cubic barium lutetium tantalate in #225 (compare: mixture) was studied in LDA against the same mixture, where its formation energy with respect to competing phases (LDA) equals -108 meV/atom.
Within DFT (PBE), orthorhombic Zn2Ho in #74 is found to have a bulk modulus K of 68 GPa.
Within HSE06 hybrid DFT, KBrO3 in R3m is found to have a computed min. direct gap of 5.19 eV.
orthorhombic CdAcCsTe3 in #63 was studied in r2SCAN meta-GGA, where its magnetization M equals 0.00 μ_B/atom.
tetragonal GaCuBr4 in #112 was studied in r2SCAN meta-GGA, where its formation energy equals -0.78 eV atom⁻¹.
Within HSE06+D3, orthorhombic antimony(III) oxyfluoride in #29 is found to have a computed min. direct gap of 4.59 eV, a density of 5.53 g/cm^3 and a decomposition energy (negative if stable) of 67 meV/atom.
ErPdGe in Imm2 was studied in DFT (PBE), where its volume equals 19.4 Å^3/atom.
Within r2SCAN meta-GGA, BaPbMnO4 in I4mm is found to have a density of 7.78 g/cm^3, a decomposition energy (negative if stable) of 130 meV/atom and an atomization energy per atom of 4.88 eV atom⁻¹.
orthorhombic Ti2LiN3 in #63 was studied in DFT (PBE), where its density equals 3.55 g/cm^3, its decomposition energy (negative if stable) equals -59 meV/atom, its atomization energy per atom equals 6.02 eV atom⁻¹ and its density of states at the Fermi level equals 0.01 per eV per atom.
tetragonal Al2GaTa in #139 was studied in r2SCAN meta-GGA, where its formation energy equals -0.35 eV atom⁻¹.
rhombohedral Co2Na5F12 in #146 was studied in r2SCAN+U, where its volume equals 13.2 Å^3/atom.
Within DFT (PBE), tetragonal CuCs5Se3 in #140 is found to have a density of 3.89 g/cm^3 and an atomization energy per atom of 2.59 eV atom⁻¹.
Within r2SCAN+U, monoclinic TcVKO5 in #15 is found to have a formation energy of -2.17 eV atom⁻¹.
RbTe2O6 in Fd-3m was studied in r2SCAN+rVV10, where its volume equals 15.5 Å^3/atom.
Within r2SCAN meta-GGA, Na3TlF6 in C2/m is found to have a magnetization M of 0.00 μ_B/atom.
rhombohedral IrNiSr2O6 in #148 was studied in r2SCAN meta-GGA, where its density equals 7.19 g/cm^3, its decomposition energy (negative if stable) equals -42 meV/atom and its atomization energy per atom equals 5.17 eV atom⁻¹.
rhombohedral silver(I) fluoride in #166 was studied in HSE06 hybrid DFT, where its computed min. direct gap equals 2.99 eV. In experiments on AgF (Fm-3m), the smallest direct gap is 4.63 eV (single crystal, direct transition at zone centre).
rhombohedral CuDyS2 in #166 was studied in rev-vdW-DF2, where its density equals 6.42 g/cm^3.
Within DFT (PBE), Na2(OH)I in P-1 is found to have a magnetization M of 0.00 μ_B/atom.
Within r2SCAN meta-GGA, monoclinic Fe2Ba3O8 in #12 is found to have a volume of 15.5 Å^3/atom.
Within r2SCAN meta-GGA, tetragonal Ni2Ce3Ge2N3 in #139 is found to have a magnetization M of 0.00 μ_B/atom.
trigonal RbB2O3F in #143 was studied in r2SCAN meta-GGA, where its volume equals 12.7 Å^3/atom.
hexagonal Pb2Rh9Ca5B2 in #187 was studied in r2SCAN meta-GGA, where its volume equals 17.5 Å^3/atom.
Within G₀W₀@r2SCAN, before the exciton, monoclinic barium amide in #12 is found to have a computed G0W0 band gap without excitonic effects of 4.76 eV.
trigonal RuMnAgBr6 in #149 was studied in r2SCAN+U+rVV10, where its volume equals 25.9 Å^3/atom.
hexagonal RhBa3Se5 in #193 was studied in r2SCAN meta-GGA, where its density equals 5.96 g/cm^3, its decomposition energy (negative if stable) equals 124 meV/atom, its atomization energy per atom equals 4.33 eV atom⁻¹ and its density of states at the Fermi level equals 0.07 per eV per atom.
trigonal tristrontium dibismuthide in #164 was studied in r2SCAN+rVV10, where its volume equals 40.0 Å^3/atom.
Ca2LuCu4 in R-3m was studied in r2SCAN meta-GGA, where its density equals 5.33 g/cm^3, its decomposition energy (negative if stable) equals 15 meV/atom, its atomization energy per atom equals 3.60 eV atom⁻¹ and its density of states at the Fermi level equals 0.60 per eV per atom.
hexagonal Zn3LaN3 in #176 was studied in HSE06 hybrid DFT, where its magnetization M equals 0.00 μ_B/atom.
EuBO3 in Pnma was studied in r2SCAN meta-GGA, where its magnetization M equals 1.20 μ_B/atom.
Within r2SCAN+rVV10, monoclinic Pt3K2Si2S8 in #12 is found to have a magnetization M of 0.00 μ_B/atom.
Within r2SCAN+rVV10, orthorhombic BeB2C2 in #59 is found to have a density of 2.34 g/cm^3, a decomposition energy (negative if stable) of 4 meV/atom and an atomization energy per atom of 6.53 eV atom⁻¹.